Computed values

CaSi2 (R-3m), jump of one host Si atom into a neighboring Si vacancy, 2.38 Å jump with fractional vector -0.33, 0.33, 0.03, from the 6c Si site whose nearest neighbor is Si at 2.38 Å to an equivalent one | PBEsol + a wind-force scattering model (remark: the same calculation in r2SCAN missed its lab check; may be far off, as the crystal has few carriers) | electron-wind coefficient K = Z*_wind ρ for current along the jump (negative for a push along the electron flow) -679 uOhm cm
the reaction Al(CH3)2ClF* → Al(CH3)ClF* + CH3* on Al-terminated Al3Ta(110) | optB88-vdW//rev-vdW-DF2 (remark: this method puts whole depositions too far uphill) | reaction energy relative to isolated adsorbed species, without coadsorbate interactions -0.12 eV
4H-SiC (P63mc), Be on Si's site next to interstitial H, on the quasi-cubic site of Si, net spin 1 μB at charge 0 and 0 μB at charge -1, in a metastable form at charge -1 | DD-r²SCAN (remark: from an extrapolated curve; such values missed their lab check) | Franck–Condon energy E_FC in final charge state 0, from the ground-state geometry of initial charge state -1 0.28 eV | Huang–Rhys factor S for relaxation in charge state 0 from the geometry of charge state -1 4.7
β-Si3N4 (P63/m), Al-O pair (Al_Si–O_i), energetically preferred configuration in each charge state | DD-r²SCAN (remark: the supercell may bias an open shell's anisotropy; not checked against measurements) | strain derivative of the defect formation energy, dE_f/dε, for biaxial tension in the (001) plane, q = +1, E_F at the VBM -233 meV/% | dE_f/dε for uniaxial stress ∥ [100] (ε > 0 in tension, q = +1, E_F = E_VBM, min. over orientations) -70 meV/% | max ∂E_form/∂ε for [100] uniaxial stress, tension positive, maximum taken over orientations, charge state q = +1, ε_F = VBM -63 meV/%
five-coordinate site of α-AlF3(01-12), reaction AlI2* + F* + HI(g) → AlI3* + HF(g) at a top Al atom (originally bonded to 5 F), 1.92 nm² surface cell | ωB97M-V//r²SCAN+rVV10 (remark: not checked against measurements; a state may be metastable) | energy change on ligand uptake 1.67 eV
diamond cubic Si (Fd-3m), Mo interstitial (Mo_i), electrically neutral, 1x10^20 defects/cc | PBEsol (partly with r²SCAN force constants) + T-matrix and Boltzmann transport (remark: the same calculation in r2SCAN missed its lab check; from a small supercell, whose images affect the defect strongly) | average inverse phonon lifetime due to defects at 1 THz 0.43 ns⁻¹ | average inverse phonon lifetime due to defects at 1.5 THz 2.6 ns⁻¹ | average inverse phonon lifetime due to defects at 2 THz 10 ns⁻¹ | average inverse phonon lifetime due to defects at 3 THz 120 ns⁻¹ | average inverse phonon lifetime due to defects at 4 THz 150 ns⁻¹ | average inverse phonon lifetime due to defects at 6 THz 210 ns⁻¹
pristine Mo(110), Mo(CO)6 adsorbed on a full inhibitor layer of C6H6 (bound by C6H6 → C6H5* + ½ H2; 2.6 per nm²), less one molecule per cell,, 1.54 nm² supercell | r²SCAN+rVV10 (remark: the adsorbed molecule has taken so much charge that it has all but reacted) | shortest C–Mo distance between the molecule and the surface (C in the molecule, Mo in the surface) 1.99 Å | Δz of the precursor's Mo from the undisturbed layer's top heavy atom, positive above it 0.0 Å | total Bader charge of the adsorbed molecule -3.59 e
C (Fd-3m), [111] tensile deformation with full transverse and shear relaxation | RPBE (remark: the same calculation in r2SCAN missed its lab check) | tensile σ_ideal (first true-stress peak) 79.1 GPa
bare TiN(100), reaction [C4H9S]* + Ru(tmm)(CO)3 → [C4H9S]Ru(tmm)(CO)2* + CO (Ru(tmm)(CO)3 = tricarbonyl(trimethylenemethane)ruthenium) at a full inhibitor layer of butanethiol (bound by BuSH → C4H9S* + ½ H2; 5.6 per nm²), 1.78 nm² cell, gas at 10 Pa | transition-state theory on r²SCAN+rVV10 (remark: not checked against measurements; from a constrained structure, not a true saddle; its electronic state is in doubt; the final products' energy is unknown; the reference layer relaxed to a lower form; with estimated vibrations) | log10 of the net turnover frequency in s⁻¹ at 150 °C, neglecting competing reactions -59.2 | log10 of the net turnover frequency in s⁻¹ at 250 °C, neglecting competing reactions -48.4 | log10 of the net turnover frequency in s⁻¹ at 350 °C, neglecting competing reactions -41.0
LiF(100) slab, reaction Li* + F* + SiH4(g) → Li vacancy + LiH(g) + SiH3F(g) at a top Li atom (originally bonded to 5 F), 1.18 nm² surface cell | HSE06-D3(BJ)//r²SCAN+rVV10 (remark: r2SCAN+rVV10 missed its lab check on which materials etch) | overall reaction energy per removed atom 5.24 eV
SiH2(NMe2)2 adsorbed on hydroxylated monoclinic HfO2(-111), with 2.3 terminal OH and 2.3 bridging OH per nm², molecularly adsorbed at 0.76 per nm² | r²SCAN+rVV10 (remark: a bond of the surface opens) | surface deformation energy 1.29 eV | E(adsorbate in adsorbed geometry) − E(relaxed free adsorbate) 1.69 eV | interaction energy between the deformed adsorbate and the deformed surface -4.50 eV | adsorption energy contribution from nonlocal vdW correlation -0.70 eV
amorphous Ga2O3 network, one H2O molecule | r²SCAN+rVV10 (remark: not checked against measurements; a learned potential made the glass; for the intact gas, which may also react with the glass; may be too low, as a cell with no path isn't counted; in some cells the gas reacts beyond the saddle, or one of the path's saddles is unconfirmed, so the barrier may be too low, or a lower site may be missing) | barrier to diffusion (highest point of the easiest path through the glass, relative to the lowest site, median from one cell) 2.61 eV | barrier to diffusion with zero-point energy (highest point of the easiest path through the glass, relative to the lowest site, median from one cell) 2.62 eV